DFT results

Compound	Symmetry	Functional	Electron effective mass m* [m_0]
Ga₄TeSe₂S	No. 156	PBE+D3	0.11
ScGaAl₂N₄	No. 6	PBE	0.32